## SnO5S [C2/c]
r2SCAN results
formation energy: -1.51 eV per atom